[DFT-PBEsol] K2Cs2OCl2 in I4/mmm: volume = 32.1 Å³ per atom
[DFT-PBEsol] Pd3WTi2Ge3 in Amm2: volume = 15.1 Å³ per atom
[PET-MAD-S 1.6 (machine-learned potential)] AlIn3P2Sb2 in Pmm2: volume = 28.6 Å³ per atom
[HSE06+D3(BJ)] Ti3TeSe5 in P31m: volume = 21.0 Å³ per atom